{"compound": "BaHIS", "space_group": "P63mc", "method": "LMBJ", "computed widest gap near the Fermi level [eV]": 5.155, "computed gap between filled and empty levels [eV]": 5.155}